DFT results

At the harmonic transition-state theory on r2SCAN+rVV10//rev-vdW-DF2 level, the reaction Rh(acac)(cod)* → Rh(cyclo[CCH2CH2CHCHCH2CH2CH])(acac)* + H* on Rh(211) precovered with 4.5 Si per nm² (1.78 nm² cell, acac: acetylacetonate, cod: 1,5-cyclooctadiene) (remark: the same calculation in rev-vdW-DF2 missed its lab check on clean surfaces' barriers; the slab's lower magnetic state isn't used; may be too fast, as any rise to the separated fragments isn't counted) shows a log10 of the forward rate constant in s⁻¹ (200 °C) of 8.3, a log10 of the forward rate constant in s⁻¹ (300 °C) of 9.2, a log10 of the forward rate constant in s⁻¹ (400 °C) of 9.8 and a log10 of the reaction probability per collision from the gas (300 °C) of 0.0.
At the harmonic transition-state theory on RPBE//rev-vdW-DF2 level, *SiI$_3$CH$_3$ → *SiI$_2$CH$_3$ + *I on the Si/Ti-terminated Ti$_5$Si$_3$(0001) facet (remark: the program warned about an electronic state; it probably has a faster way to split; DFT didn't follow the whole path) shows a log10 of the forward rate constant in s⁻¹ (200 °C) of 10.3, a log10 of the forward rate constant in s⁻¹ (300 °C) of 10.7, a log10 of the forward rate constant in s⁻¹ (400 °C) of 11.0, a log10 of the backward rate constant in s⁻¹ (300 °C, per site at unit coverages) of -15.0 and a log10 of the reaction probability per collision from the gas (300 °C) of -4.0.
According to harmonic transition-state theory on r2SCAN+rVV10//rev-vdW-DF2, the reaction CH3CH2OH* → CH3CHOH* + H* on Mo(110) precovered with 2.3 (EtCp) per nm² (1.75 nm² cell) (remark: the same calculation in rev-vdW-DF2 missed its lab check on clean surfaces' barriers) has a log10 of the forward rate constant in s⁻¹ (200 °C) of 4.3, a log10 of the forward rate constant in s⁻¹ (300 °C) of 5.5, a log10 of the forward rate constant in s⁻¹ (400 °C) of 6.4, a log10 of the backward rate constant in s⁻¹ (300 °C, per site at unit coverages) of -0.3 and a log10 of the reaction probability per collision from the gas (300 °C, if the layer doesn't block it) of -5.9.
According to harmonic transition-state theory on rev-vdW-DF2, the reaction Al(N(CH3)2)(Cp)* → Al(Cp)* + N(CH3)2* on Al/Cu-terminated η2-CuAl(001) (axes b < c < a) (remark: this method missed its lab check on barriers; no saddle was found on the path) has a log10 of the forward rate constant in s⁻¹ (200 °C) of 6.4, a log10 of the forward rate constant in s⁻¹ (300 °C) of 7.9, a log10 of the forward rate constant in s⁻¹ (400 °C) of 9.0 and a log10 of the backward rate constant in s⁻¹ (300 °C, per site at unit coverages) of 12.0.
According to harmonic transition-state theory on optB88-vdW//rev-vdW-DF2, the decomposition of SiCl$_2$I* into SiClI* and Cl* over Ni/Si-terminated NiSi(010) (lattice constants ordered b < a < c) (remark: the same calculation in rev-vdW-DF2 missed its lab check on barriers) has a log10 of the forward rate constant in s⁻¹ (200 °C) of 10.5, a log10 of the forward rate constant in s⁻¹ (300 °C) of 10.9, a log10 of the forward rate constant in s⁻¹ (400 °C) of 11.2 and a log10 of the backward rate constant in s⁻¹ (300 °C, per site at unit coverages) of 4.4.
According to harmonic transition-state theory on RPBE//rev-vdW-DF2, CF$_3$CO* → CCF$_3$* + O* on Ir(111) precovered with 5.8 O/nm² (periodic surface cell of 1.03 square nanometres) (remark: the barrier may be too high, as the path starts above the reactants' lowest state) has a log10 of the forward rate constant in s⁻¹ (200 °C) of -9.4, a log10 of the forward rate constant in s⁻¹ (300 °C) of -5.5, a log10 of the forward rate constant in s⁻¹ (400 °C) of -2.8 and a log10 of the backward rate constant in s⁻¹ (300 °C, per site at unit coverages) of -1.5.
According to harmonic transition-state theory on optB88-vdW//rev-vdW-DF2, *PF$_2$ → *PF + *F on the Al/Ru-terminated RuAl(110) facet (remark: the same calculation in rev-vdW-DF2 missed its lab check on barriers) has a log10 of the forward rate constant in s⁻¹ (200 °C) of 10.2, a log10 of the forward rate constant in s⁻¹ (300 °C) of 10.6, a log10 of the forward rate constant in s⁻¹ (400 °C) of 10.9 and a log10 of the backward rate constant in s⁻¹ (300 °C, per site at unit coverages) of 7.8.
At the harmonic transition-state theory on r2SCAN+rVV10//rev-vdW-DF2 level, the reaction N2O* → N2* + O* on Ru(0001) precovered with 0.6 cymene per nm² (1.59 nm² cell, cymene: p-cymene) (remark: the same calculation in rev-vdW-DF2 missed its lab check on clean surfaces' barriers) shows a log10 of the forward rate constant in s⁻¹ (200 °C) of 11.2, a log10 of the forward rate constant in s⁻¹ (300 °C) of 11.5, a log10 of the forward rate constant in s⁻¹ (400 °C) of 11.7 and a log10 of the backward rate constant in s⁻¹ (300 °C, per site at unit coverages) of -15.3.